First-principles data

When the Nb3Pt/amorphous SiO2 interface is calculated with DFT-r2SCAN (remark: a learned potential made the glass), the WF_eff is 4.119 eV and the Φm of the separated electrode is 3.970 eV. We ran DFT-r2SCAN on the largely disordered BaMg/amorphous HfO2 interface, interfacial oxygen 4.5 nm⁻² (remark: a learned potential made the glass; this method failed its lab check) and found that its WF_eff is 3.253 eV. When the Ta3Si/amorphous ZrO2 interface is calculated with DFT-r2SCAN (remark: a learned potential made the glass; this method failed a lab check: effective work function on HfO₂), the WF_eff is 4.034 eV. When the CrY/amorphous ZrO2 interface is calculated with DFT-r2SCAN (remark: a learned potential made the glass; this method failed a lab check: effective work function on HfO₂), the WF_eff is 3.568 eV. When Ir3Y on amorphous Al2O3 is calculated with DFT-r2SCAN (remark: a learned potential made the glass; this method failed a lab check: effective work function on HfO₂), the WF_eff is 4.124 eV. We ran DFT-r2SCAN on the crystalline Hf3TiC4/amorphous ZrO2 interface, interfacial oxygen 4.5 nm⁻² (remark: a learned potential made the glass; this method failed its lab check) and found that its WF_eff is 3.324 eV. We ran DFT-r2SCAN on the BaCu/amorphous ZrO2 interface (remark: a learned potential made the glass; this method failed a lab check: effective work function on HfO₂) and found that its WF_eff is 3.564 eV. When the crystalline Pt/amorphous HfO2 interface, interfacial oxygen 7 nm⁻² is calculated with DFT-r2SCAN (remark: a learned potential made the glass; this method failed its lab check), the WF_eff is 6.465 eV. When crystalline Ta3Ti on amorphous ZrO2 with 4.5 O/nm² between them is calculated with DFT-r2SCAN (remark: a learned potential made the glass; this method failed its lab check), the WF_eff is 3.582 eV. We ran DFT-r2SCAN on the Sc3Mo/amorphous HfO2 interface (remark: a learned potential made the glass; this method failed a lab check: effective work function on HfO₂) and found that its WF_eff is 3.334 eV. We ran DFT-r2SCAN on the Ca3Mn/amorphous SiO2 interface (remark: a learned potential made the glass) and found that its WF_eff is 3.000 eV and its Φm of the separated electrode is 2.722 eV. When the largely disordered Al3Ir/amorphous ZrO2 interface, interfacial oxygen 2 nm⁻² is calculated with DFT-r2SCAN (remark: a learned potential made the glass; this method failed its lab check), the WF_eff is 3.524 eV. We ran DFT-r2SCAN on Al3Mo on amorphous Al2O3 (remark: a learned potential made the glass; this method failed a lab check: effective work function on HfO₂) and found that its WF_eff is 3.937 eV. When the crystalline Ti3YN4/amorphous HfO2 interface, interfacial oxygen 2 nm⁻² is calculated with DFT-r2SCAN (remark: a learned potential made the glass; this method failed its lab check), the WF_eff is 4.186 eV. We ran DFT-r2SCAN on the crystalline Mo3HfC4/amorphous HfO2 interface, interfacial oxygen 2 nm⁻² (remark: a learned potential made the glass; this method failed its lab check) and found that its WF_eff is 3.967 eV. We ran DFT-r2SCAN on the Pt3Nb/amorphous ZrO2 interface (remark: a learned potential made the glass; this method failed a lab check: effective work function on HfO₂) and found that its WF_eff is 4.645 eV.